Within HSE06, a Sr_Ga center in monoclinic Ga2O3 (charge +2, spin 3/2, on the Ga site with 6 O at a mean 2.00 Å, about Cs symmetry, nucleus: O with 2 Ga at 1.88 to 2.04 Å and 1 Sr at 2.39 Å, with the most spin, mean of 2 alike) (remark: a lower, rearranged state exists; a state with opposed spins is lower; the ground state is unsure) is found to have a local p-channel spin population (PAW-sphere projection) of 0.485 electrons. Na_Mg-V_Mg in periclase (MgO) (charge 0, spin 3/2, about Cs symmetry, nucleus: O with 4 Mg at 2.02 to 2.17 Å and 1 Na at 2.25 Å, with the most spin, mean of 2 alike) was studied in HSE06, where its local p-channel spin population (PAW-sphere projection) equals 0.640 electrons. C_O-Ca_Al in sapphire (Al2O3) (charge 0, spin 1/2, about C1 symmetry, nucleus: O with 1 C at 1.51 Å and 3 Al at 1.86 to 2.20 Å, 1.51 Å from the atom with the most spin) was studied in HSE06 (remark: this charge is never the stable one), where its local p-channel spin population (PAW-sphere projection) equals 0.036 electrons. Sc_Zr-V_O in baddeleyite (ZrO2) (charge +2, spin 1/2, on the O site with 3 Zr at a mean 2.09 Å, about C1 symmetry, nucleus: O with 1 Sc at 2.17 Å and 2 Zr at 2.22 to 2.36 Å, with the most spin) was studied in HSE06, where its local p-channel spin population (PAW-sphere projection) equals 0.641 electrons. B_Si-K_i in alpha-quartz SiO2 (charge +1, spin 1/2, about C1 symmetry, nucleus: O with 2 Si at 1.60 to 1.62 Å, 2.48 Å from the atom with the most spin) was studied in HSE06, where its local p-channel spin population (PAW-sphere projection) equals 0.053 electrons. Within HSE06, a Ru_Ge center in rutile GeO2 (charge 0, spin 1, about D2h symmetry, nucleus: O with 2 Ge at 1.86 to 1.90 Å and 1 Ru at 1.95 Å, 1.95 Å from the atom with the most spin, mean of 4 alike) is found to have a local p-channel spin population (PAW-sphere projection) of 0.057 electrons.